Simulation summary

Q: What does r²SCAN give for a Zn atom (bonded to 5 O at 2.00 to 2.27 Å) (the lower in coupling of 2 such) in amorphous InGaZnO4 of low density (5.24 g/cm³) (defect-free, quenched sample 6) (remark: such values missed their lab check; a learned potential made the glass)?
A: The quadrupole coupling C_Q of ⁶⁷Zn is -10.6 MHz and the field-gradient asymmetry η is 0.82.